Computed values

Within rev-vdW-DF2, SiH₃SiH₂ adsorbed on Si-terminated IrSi(011) (axes b < a < c) carrying 5.1 preadsorbed F per nm² (supercell area of 1.57 nm²) (remark: this method missed its lab check on clean surfaces; a bond is so stretched that an adsorbate may be little more than its pieces) is found to have a formation energy (reference species: SiH₄(g), H₂(g)) of -1.93 eV.

CH* on CsCl-structured RuSi(110), Ru/Si-terminated, precovered with 14.4 Si nm⁻² (supercell area of 0.97 nm²) was studied in r2SCAN+rVV10//rev-vdW-DF2 (remark: the same calculation in rev-vdW-DF2 missed its lab check on clean surfaces; the surface itself rearranges; an adsorbed state may be short-lived), where its formation energy (reference species: CH₄(g), H₂(g)) equals 0.66 eV and its E_ads − E_ads(clean surface), positive if weaker equals -1.03 eV.

Hf on Si's site near the interface of Hf0.5Zr0.5O2/SiO2 on Si(001) (0.1 Å into the amorphous Hf0.5Zr0.5O2 from interface 2, the first interface of SiO2 with Hf0.5Zr0.5O2, at a site bonded to 4 O, Fermi level at the VBM of Si, against hcp Hf and Si) was studied in r2SCAN (remark: one site in one model; not converged with the cell's size; not checked against measurements), where its formation energy for a defect charge of 0 equals -2.14 eV and its formation energy for a defect charge of -1 equals -0.13 eV.

Within r2SCAN+rVV10//rev-vdW-DF2, Al(iPr-amd)Cl adsorbed on Al-terminated Ni2Al3(10-11) (iPr-amd: N,N'-diisopropylacetamidinate) (remark: the same calculation in rev-vdW-DF2 missed its lab check) is found to have a formation energy relative to Al(s), CH₄(g), NH₃(g), HCl(g) and H₂(g) of 3.23 eV.

Within r2SCAN+rVV10//rev-vdW-DF2, Ta(CH₃)₂(NH)Cl adsorbed on the N-terminated (101̄1) surface of ε-TaN (remark: the same calculation in rev-vdW-DF2 missed its lab check; some starts fell apart, so it may be short-lived) is found to have a formation energy relative to Ta(s), CH₄(g), HCl(g), NH₃(g) and H₂(g) of -3.93 eV.

Al(CH₃)₂_ad on the RhAl(110) facet terminated by both Al and Rh and already bearing PF₃ at a surface density of 3.0 nm⁻² (supercell area of 1.01 nm²) was studied in r2SCAN+rVV10//rev-vdW-DF2 (remark: the same calculation in rev-vdW-DF2 missed its lab check on clean surfaces), where its E_f [reference phases: Al(s), CH₄(g), H₂(g)] equals -0.27 eV and its E_ads − E_ads(clean surface), positive if weaker equals -0.04 eV.

interstitial oxygen in amorphous gallium zinc oxide (Ga:Zn = 5:1) (site where it relaxes to a peroxide ion in the 0 charge state, one O coordinated to Ga at 1.92 and 2.02 Å, the other to Zn at 1.99 Å and Ga at 2.05 Å, Fermi level at the CBM, relative to ½O₂) was studied in HISS (remark: a learned potential made the glass; not checked against measurements, and a related check on crystals missed; one site in one model), where its energy of formation for charge state 0 equals 1.65 eV and its energy of formation for charge state -2 equals -3.27 eV.

interstitial O near the interface of HfO2/SiO2 on Si(001) (model 2) (3.2 Å into the amorphous HfO2 from interface 3, the second interface of SiO2 with HfO2, bonded to 1 Hf + 1 Si at charge -2, Fermi level at the VBM of Si, against O2 molecules) was studied in r2SCAN (remark: one site in one model; includes a wider rearrangement of the stack; the defect moves or rebonds away from this site; not checked against measurements), where its formation energy for a defect charge of -2 equals -2.99 eV.

Within r2SCAN+rVV10//rev-vdW-DF2, CH₂OH adsorbed on Ru(0001) with a precoverage of 2.9 PF₃ nm⁻² (supercell area of 1.02 nm²) (remark: the same calculation in rev-vdW-DF2 missed its lab check on clean surfaces) is found to have an energy of formation from CH₄(g), H₂O(g) and H₂(g) of 0.66 eV and an E_ads − E_ads(clean surface), positive if weaker of -0.08 eV.

interstitial O near the interface of SiO2 on 4H-SiC(11-20) (0.8 Å into the amorphous SiO2 from interface 1, bonded to 2 Si at charge 0, bonded to 2 Si at charge -2, Fermi level at the VBM of 4H-SiC, against O2 molecules) was studied in HISS (remark: one site in one model; the defect moves or rebonds away from this site; not checked against measurements), where its formation energy for a defect charge of 0 equals -1.24 eV.

Within optB88-vdW//rev-vdW-DF2, Hf(HF)(NH)F₃ on the mixed hafnium/nitrogen-terminated HfN (100) surface (remark: the same calculation in rev-vdW-DF2 missed its lab check) is found to have a ΔE_form (ref. Hf(s), HF(g), NH₃(g), H₂(g)) of -10.16 eV.

CH₂CH₂I adsorbed on Ir(111) already carrying 7.8 Cl adatoms per square nanometre (supercell area of 1.03 nm²) was studied in rev-vdW-DF2 (remark: this method missed its lab check on clean surfaces; the search may have missed a lower arrangement of the layer), where its energy of formation from CH₄(g), HI(g) and H₂(g) equals 1.94 eV and its E_ads − E_ads(clean surface), positive if weaker equals 1.52 eV.